Computed values

1. Sc5Ru4Au (P4/mmm): HSE06 hybrid DFT density of states within about 0.2 eV of the Fermi level 0.397 states/eV per atom
2. tetragonal ScZrGe(001) surface (P4/nmm), 15.0 Å thin film: rev-vdW-DF2 density of states within about 0.2 eV of the Fermi level 0.718 states/eV per atom
3. CaY2Te3, (010)-cut slab, thickness ≈ 9 Å: HSEsol density of states within about 0.2 eV of the Fermi level 0.357 states/eV per atom
4. hexagonal MgScAu2(11-20) surface (P6_3/mmc), 11.3 Å thin film: optPBE-vdW density of states within about 0.2 eV of the Fermi level 0.810 states/eV per atom
5. monoclinic CoPtSe4 (C2/m), 2D sheet, 2 layers thick: SG4 density of states within about 0.2 eV of the Fermi level 0.663 states/eV per atom
6. orthorhombic PbCdSnTe3(100) surface (Imm2), 6.6 Å thin film: vdW-DF2 (remark: doubtful) density of states within about 0.2 eV of the Fermi level 0.416 states/eV per atom
7. cubic Ti2CrIr (Fm-3m): r2SCAN meta-GGA density of states within about 0.2 eV of the Fermi level 0.652 states/eV per atom, mean Fermi velocity 3.603 10⁵ m/s, spin polarisation near the Fermi level -77.55 %, largest spin moment on one atom 1.750 μB
8. monoclinic Hf2S3(010) surface (C2/m), 21.2 Å thin film: HSE06 hybrid DFT density of states within about 0.2 eV of the Fermi level 0.261 states/eV per atom
9. Mn3Co (P63/mmc), (0001) surface, 5.8 Å film: r2SCAN meta-GGA density of states within about 0.2 eV of the Fermi level 0.665 states/eV per atom, spin polarisation near the Fermi level -32.95 %, largest spin moment on one atom 3.764 μB
10. Mg3RhCu2, (110)-cut slab, approximately 9 Å thick, with In on the outermost Mg sites: r2SCAN meta-GGA (remark: doubtful) density of states within about 0.2 eV of the Fermi level 0.363 states/eV per atom
11. tetragonal TiNb4Ge3(101) surface (I4/mcm), 11.2 Å thin film: GGA-PBEsol density of states within about 0.2 eV of the Fermi level 0.722 states/eV per atom
12. tetragonal Zr4RuRh(101) surface (P4/mmm), 12.5 Å thin film: HSE06 hybrid DFT density of states within about 0.2 eV of the Fermi level 0.656 states/eV per atom
13. Heusler MgNi2Sb(110) surface, 6.5 Å thin film: HSE06 hybrid DFT density of states within about 0.2 eV of the Fermi level 0.505 states/eV per atom
14. tetragonal BaPdInSn2(100) surface (I4mm), 7.3 Å thin film: GGA-PBEsol (remark: doubtful) density of states within about 0.2 eV of the Fermi level 0.520 states/eV per atom
15. Ti2CO, (110)-cut slab, approximately 8 Å thick, with Mn on the outermost Ti sites: HSE06 hybrid DFT density of states within about 0.2 eV of the Fermi level 0.202 states/eV per atom, spin polarisation near the Fermi level -47.60 %
16. tetragonal Rh2In2Sn (P4/mbm): vdW-DF-cx density of states within about 0.2 eV of the Fermi level 0.458 states/eV per atom
17. orthorhombic Hf3NbCN2(100) surface (Imm2), 11.1 Å thin film: r2SCAN meta-GGA density of states within about 0.2 eV of the Fermi level 0.478 states/eV per atom
18. ZrTi6Sb6 (P6/mmm), (10-11) surface, 12.9 Å film: optB88-vdW density of states within about 0.2 eV of the Fermi level 0.718 states/eV per atom
19. Sc2Pt2Ga (Immm): mBEEF density of states within about 0.2 eV of the Fermi level 0.548 states/eV per atom
20. tetragonal RhPdBi4(101) surface (P4/mmm), 11.6 Å thin film: HSE12s (remark: doubtful: the k-mesh, or the interpolation on it, may be too coarse) density of states within about 0.2 eV of the Fermi level 0.374 states/eV per atom
21. tetragonal Ta3Te2 (I4/mmm), 2D sheet, 2 layers thick: r2SCAN+D3(BJ) density of states within about 0.2 eV of the Fermi level 0.453 states/eV per atom
22. K2IrBr6 (Fm-3m), (111) surface, 5.9 Å film: r2SCAN+SOC density of states within about 0.2 eV of the Fermi level 0.574 states/eV per atom
23. cubic AuCuSi (F-43m): GGA-PBEsol density of states within about 0.2 eV of the Fermi level 0.359 states/eV per atom, mean Fermi velocity 11.17 10⁵ m/s, shear modulus (Hill average) 31.40 GPa, Young's modulus (Hill average) 87.61 GPa, elastic constant C11 170.4 GPa, elastic constant C12 123.0 GPa
24. monoclinic Sc6SbSe5(010) surface (C2/m), 11.6 Å thin film: HSE06 hybrid DFT density of states within about 0.2 eV of the Fermi level 0.380 states/eV per atom
25. monoclinic La2AgSi(010) surface (P2_1/m), 4.4 Å thin film: r2SCAN+rVV10 density of states within about 0.2 eV of the Fermi level 0.677 states/eV per atom
26. tetragonal Nb2RhCo(110) surface (P4/mmm), 7.9 Å thin film: r2SCAN meta-GGA density of states within about 0.2 eV of the Fermi level 1.008 states/eV per atom
27. MgPd2Cu (Fm-3m): DFT-LDA density of states within about 0.2 eV of the Fermi level 0.181 states/eV per atom, mean Fermi velocity 9.525 10⁵ m/s
28. tetragonal MgSc2Co(110) surface (P4/mmm), 4.4 Å thin film: r2SCAN meta-GGA density of states within about 0.2 eV of the Fermi level 0.850 states/eV per atom, spin polarisation near the Fermi level 4.37 %, largest spin moment on one atom 0.855 μB
29. rhombohedral MgSc2Hf (R-3m): rVV10 density of states within about 0.2 eV of the Fermi level 1.379 states/eV per atom, mean Fermi velocity 1.788 10⁵ m/s
30. orthorhombic YB (Cmcm): r2SCAN meta-GGA density of states within about 0.2 eV of the Fermi level 0.615 states/eV per atom, mean Fermi velocity 4.522 10⁵ m/s
31. hexagonal Mg4Ir2GeSi(11-20) surface (P-6m2), 6.3 Å thin film: GGA-PBEsol (remark: doubtful) density of states within about 0.2 eV of the Fermi level 0.503 states/eV per atom
32. tetragonal V8Ru(101) surface (I4/mmm), 8.4 Å thin film: WC density of states within about 0.2 eV of the Fermi level 1.259 states/eV per atom